Calculated properties

La2Ru2GeSi [P4mm], at 2 GPa; PBEsol; min. optical phonon freq. at Γ (imag. as negative): 98.16 cm-1
LaYMo2N6 [Pm], +2.4% uniaxial strain along [001]; r2SCAN; min. optical phonon freq. at Γ (imag. as negative): 57.25 cm-1; ⟨ε_∞⟩: 7.265; isotropically averaged refractive index n(λ → ∞): 2.695